First-principles data

| crystal | system | method | remark | log10 of the number of barrier crossings per second per free site from the gas at 1 Torr, 100 °C | log10 of the number of barrier crossings per second per free site from the gas at 1 Torr, 200 °C | log10 of the number of barrier crossings per second per free site from the gas at 1 Torr, 300 °C | log10 of the number of barrier crossings per second per free site from the gas at 1 Torr, 400 °C | base-10 logarithm of the rate constant (s⁻¹) at 100 °C, with the adsorbed state as the initial state | base-10 logarithm of the rate constant (s⁻¹) at 200 °C, with the adsorbed state as the initial state |
|---|---|---|---|---|---|---|---|---|---|
| OH-terminated α-cristobalite SiO₂(101), 4.9 single SiOH/nm² | reaction O-SbBr2* + H2O → O-SbBr(OH)* + HBr (co-reactant's ligand exchange; following O-H* + SbBr3 → O-SbBr2* + HBr; the grafted Sb is bonded to one O of the surface), 1.63 nm² supercell | transition-state theory on r²SCAN+rVV10 | this method missed its lab check on barriers; a barrierless path may exist; a lower path may exist; the products lie above the transition state | -0.5 | -0.2 | 0.0 | 0.1 | 1.3 | 3.5 |